YSc3InN5 (Cm), uniaxial strain ε = +2.4% along [010]; PBE; calculated band gap 0.66 eV
Sn3TeSe3S2 (R3); PBEsol; calculated band gap 0.33 eV
beta-NaS; TPSS; calculated band gap 1.48 eV
BN, nanosheet, biaxial in-plane strain ε = +3%; HSE06; calculated band gap 5.71 eV
H12CuSnN2O6 (P-1), (100) in-plane biaxial strain of +1.5%; HSE06; calculated band gap 4.03 eV
HfV2MoN4 (P2/m); LDA; calculated band gap 0.00 eV
MgLa2O4 (I4/mmm), (001) in-plane biaxial strain of -0.8%; HSE06@PBE; calculated band gap 4.14 eV
ordered Y3Ga0.5Al0.5N4 (P3m1); PBE; calculated band gap 1.16 eV